PET-OMat-S (machine-learned potential) predicts that α-WO3 (P4/ncc) (at 4 GPa) (remark: without LO-TO splitting) has a highest phonon wavenumber at q = 0 (without LO–TO splitting) of 1032 cm⁻¹.
SevenNet-l3i5 (machine-learned potential) gives SnSi3 (Fmm2) (remark: without LO-TO splitting) a highest phonon wavenumber at q = 0 (without LO–TO splitting) of 433 cm⁻¹.